PBEsol predicts that B$_2$BaO$_6$Si (#148) (remark: doubtful: two programs disagree under PBEsol) has an electron band mass of 1.40 mₑ.
HSE06 predicts that AgF$_6$RbTi (#149) (remark: doubtful) has an electron band mass of 4.06 mₑ.
PBEsol+U gives Cd$_6$O$_8$Ti (#225) (remark: doubtful: the gap is so narrow that the bands may be inverted) an electron band mass of 0.19 mₑ.
rVV10 gives As$_2$Pb$_2$STe$_4$ (#160) (remark: doubtful: the gap is so narrow that the bands may be inverted) an electron band mass of 0.16 mₑ.